Calculated properties

crystal & case & functional & remark & result \\
\hline
single carbon solute atom on a substitutional site 4.4 Å below the (110) surface of tungsten & optimized geometry has C off its nominal site & rev-vdW-DF2 & this method missed its lab check on pure metals & ΔEf(C_W) vs. CH₄(g) − 2 H₂(g) and solid W 4.14 eV \\
baddeleyite-type HfO₂ & substitutional Pd on the Hf site, charge state 0 & r²SCAN & - & Bader atomic charge of a single oxygen atom located 2.0 Å from the centre of the defect, ranked 3rd highest by value of 3 types at that distance -1.19 e; Bader charge of O (mean over 2 atoms 2.0 Å from the defect's centre, the 2nd highest in value of 3 sorts there) -1.10 e; O Bader charge QB (single atom, 2.0 Å from defect centre, max. value among 3 types there) -1.06 e; Bader charge of one O atom 2.1 Å from the defect center -1.21 e; Bader charge of one O atom 2.2 Å from the defect center -1.22 e; Bader charge of one O atom 2.8 Å from the defect center -1.29 e \\